amorphous gallium zinc oxide with an atomic Ga:Zn ratio of 1:1, O atom (bonded to 1 Ga and 3 Zn at 1.93 to 2.06 Å), quenched structure 2, no defects
functional: LAK on r²SCAN geometries
remark: such values missed their lab check; a learned potential made the glass
quadrupole coupling C_Q of ¹⁷O: 2.16 MHz